Compound  Case  Theory  Ta-Br distance (bond that the reaction breaks) [Å]  Ta-Br Mayer bond order (bond that the reaction breaks)  Al-Cl distance (bond that the reaction breaks) [Å]  Al-Cl Mayer bond order (bond that the reaction breaks)  Ta-Cl distance (bond that the reaction forms) [Å]  Ta-Cl Mayer bond order (bond that the reaction forms)
encounter complex for gas-phase conversion of TaBr5 and AlCl3 into TaBr4Cl and AlBrCl2 by ligand exchange  calculated as a singlet  ωB97X-D3(BJ)  2.62  0.70  2.11  1.10  4.01  0.05